Simulation summary

Task: estimate the RPBE-D3//r2SCAN+rVV10 result for Si(OEt)4 adsorbed on GaN(0001), with OH on three in four of the top Ga atoms and H2O on the rest (coverage 0.95 per nm², intact) (remark: not checked against measurements; the slab has an unscreened polarization field; the surface is metastable, as it has a lower form).
Answer: adsorption energy (negative if bound) -0.90 eV

Task: estimate the RPBE-D3//r2SCAN+rVV10 result for SiMe3(NHSiMe3) adsorbed on bare hexagonal La2O3(0001) (coverage 0.83 per nm², intact) (remark: not checked against measurements).
Answer: adsorption energy (negative if bound) -0.75 eV